Computed values

[HSE06] La2CeO5 in R-3m: calculated Eg^dir = 3.67 eV